rev-vdW-DF2 gives Mo(NH3)(PF3)2 on β-Mo2N(001) with both Mo and N atoms in the terminating layer (remark: some starts fell apart, so it may be short-lived) a shortest adsorbate-to-substrate Mo–N bond distance of 2.08 angstrom, a d_min(Mo_ads-Mo_surf) of 2.35 angstrom, a shortest adsorbate-to-substrate F–Mo bond distance of 2.29 angstrom, a shortest adsorbate-to-substrate P–Mo bond distance of 2.27 angstrom, a length of the longest Mo-P bond within the adsorbed species of 3.08 angstrom and a length of the longest F-P bond within the adsorbed species of 1.73 angstrom.

RPBE//rev-vdW-DF2 predicts that TiCpCl2 adsorbed on Si-terminated C49-TiSi2(021) (axes a < c < b) (remark: the same calculation in rev-vdW-DF2 missed its lab check; the surface itself rearranges) has a formation energy ΔEf with respect to solid titanium and gaseous CH4, HCl and H2 of 2.66 eV.

rev-vdW-DF2 predicts that CHC(CH)N adsorbed on the Si-terminated CoSi2(111) surface precovered with 16.1 Si atoms/nm² (1.12 nm² cell) has a q_Bader(ads) of -2.99 e, a ΔΦ (after minus before adsorption) of -0.27 eV and a highest harmonic vibrational frequency of the adsorbate of 3157 cm⁻¹.

r2SCAN+rVV10 predicts that CO2 on Ru(0001) with one hcp-hollow O per four surface Ru atoms in a (2×2) arrangement (coverage 0.99 per nm², intact) has a shortest O(adsorbate)-Ru(surface) bond length of 2.40 angstrom and a maximum change in C–O bond length upon adsorption of 0.012 angstrom.

r2SCAN+rVV10 predicts that the reaction Si-O + HCl → Si-Cl + H-O of one molecule with one Si-O bond in fluorosilicate glass (SiOF) with 7% F (modelled as Si36F8O68) (at one 1.6 Å bond picked as typical, with the attacked Si bonded to 3 O and 1 F, and the leaving O to 2 Si at an angle of 136° to the bond) (remark: this method missed its lab check on reaction energies; the glass is a bond-switching model) has a net reaction energy E_rxn (reference: molecule in vacuum and empty glass matrix, negative values favorable) of 0.67 eV.

optB88-vdW//rev-vdW-DF2 predicts that the reaction AlH(CH3)2Br* → Al(CH3)2Br* + H* on Al-terminated Al3Ta(110) (remark: this method puts whole depositions too far uphill) has a ΔE of reaction with adsorbates at infinite separation of 0.19 eV.

r2SCAN-D4/SMD//B3LYP-D4 gives hydrolytic Ge–Si cleavage facilitated by aqueous ethylenediamine in a GeH2(SiH3)-SiH3 cluster representing SiGe (3 further explicit waters, etchant at 1 mol/L, direct path with no adduct) (remark: this method missed its lab check; rough, as its top isn't a saddle; ωB97M-V's barriers for Ge and SiGe are far above those from measured etch rates) a Gibbs free energy of activation ΔG‡ at 25 °C for the greatest climb from the reactants or any previously reached minimum of 143.8 kJ/mol and a log10 k (Eyring, per bond, k in s⁻¹, 25 °C, 1 M etchant) of -12.4.

ωB97M-V//ωB97X-D3(BJ) predicts that gaseous Ga(PH3) (name: (phosphine)gallium) has a cation relaxation energy (E_relaxed − E_neutral geometry) of -0.16 eV and an energy change on structural relaxation of the anion after vertical electron attachment of -0.09 eV.

a collision-limit estimate on ωB97M-V//PBE0-D3(BJ) gives the gas-phase reaction Zr(OMe)3(OtBu) → Zr(OMe)2(OtBu) + OMe (remark: not checked against measurements) a log10 of the upper-bound first-order rate constant (s⁻¹) in the high-pressure limit at 200 °C of -31.6, a log10 of the upper-bound first-order rate constant (s⁻¹) in the high-pressure limit at 300 °C of -22.6 and a log10 of the upper-bound first-order rate constant (s⁻¹) in the high-pressure limit at 400 °C of -16.2.

HSE06 on r2SCAN geometries gives a Zn atom (bonded to 5 O; 3.56 Å from the defect) at an O vacancy (charge 0; the missing O was bonded to 2 Ga and 2 Zn; nearest metals Ga at 1.5 Å, Ga at 1.7 Å, Zn at 2.5 Å, Zn at 2.6 Å and Ga at 3.3 Å) in amorphous gallium zinc oxide with an atomic Ga:Zn ratio of 5:1 (remark: such values missed their lab check; a learned potential made the glass) a ⁶⁷Zn NMR quadrupolar coupling parameter C_Q of 23.7 MHz.

r2SCAN-D4//ωB97X-D3(BJ) predicts that the removal of PF3 from gaseous Fe(PF3)2 to leave Fe(PF3) (remark: not checked against measurements; a ground state's spin is unsure) has a D_0 of 1.47 eV.

PBEsol on r2SCAN+rVV10 geometries gives Al substituting for Hf paired with an O vacancy at the 180° domain wall on (110) in polar orthorhombic (Pca2₁) Hf0.5Zr0.5O2 (with the tetragonal pattern reversed and the polar layers in register, cations ordered in planes that alternate along c, charge +1, defect at (0, 0, 0) and (0.25, -0.25, -0.25) of the non-polar parent's cell, 3-fold O site, one defect per 74 Å² of wall, wall moving with oxygen crossing the cation plane) (remark: not checked against measurements; depends on the cell's width) a domain-wall motion barrier without the defect, for the same wall area of 0.256 eV.

DD-PBE0 on HSE06 geometries predicts that a Cr-for-Si substitution (Cr_Si) in β-trisilicon tetranitride (charge 0, spin 1, about Cs symmetry, nucleus: N with 2 Si at 1.73 Å and 1 Cr at 1.79 Å, 1.79 Å from the atom with the most spin) has an isotropic ¹⁴N hfcc of -5.66 MHz, an axial part b of the ¹⁴N hyperfine interaction (A∥ = a_iso + 2b) of 0.61 MHz, a ¹⁴N NQCC of -1.15 MHz and a net unpaired spin inside the atomic Voronoi polyhedron of -0.032 electrons.

r2SCAN+rVV10 gives Cl2 adsorbed on α-cristobalite SiO2(101) with 4.9 Si-CH3 per nm² (coverage 0.61 per nm², intact) (remark: at best metastable, as a reacted form is lower in r2SCAN+rVV10) a d_min(Cl_ads···O_surf), nonbonded of 2.69 angstrom and a largest Cl-Cl bond length change, adsorbed minus free molecule of 0.016 angstrom.

ωB97M-V//ωB97X-D3(BJ) predicts that the formation of the RuI⁺/I⁻ ion pair in electron collisions with free RuI2 molecules (remark: not checked against measurements) has a minimum energy thermochemically required for the reaction at 0 K of 7.53 eV.

transition-state theory on rev-vdW-DF2//r2SCAN+rVV10 predicts that the reaction GeH4(g) → GeH3* + H* (dissociative adsorption; GeH3 goes to the Ge atom and H to the Si atom) at the two atoms of one dimer (bare Ge and bare Si) on clean Ge(001)-2×1 (2.56 nm² cell) (remark: r2SCAN+rVV10 missed its lab check on barriers) has a log10(rate/s⁻¹) per free site from the gas at 1 Torr, 300 °C of 1.2, a log10(rate/s⁻¹) per free site from the gas at 1 Torr, 400 °C of 1.5, a log10(rate/s⁻¹) per free site from the gas at 1 Torr, 500 °C of 1.7, a log₁₀ of the first-order rate constant for reaction from the adsorbed state, in s⁻¹, at 300 °C of 8.4, a log₁₀ of the first-order rate constant for reaction from the adsorbed state, in s⁻¹, at 400 °C of 9.0 and a log₁₀ of the first-order rate constant for reaction from the adsorbed state, in s⁻¹, at 500 °C of 9.4.